Simulation summary

crystal  system  functional  remark  quadrupole coupling C_Q of ⁶⁷Zn [MHz]
low-density amorphous InGaZnO₄ (5.24 g/cm³)  Zn atom (bonded to 4 O; 2.70 Å from the defect) (the lower in coupling of 2 such) at interstitial H (charge +1; as a hydroxyl; nearest metals Zn at 2.7 Å, Zn at 2.7 Å, Zn at 2.7 Å, Zn at 3.5 Å and In at 3.8 Å)  LAK on r2SCAN geometries  such values missed their lab check; a learned potential made the glass  -23.5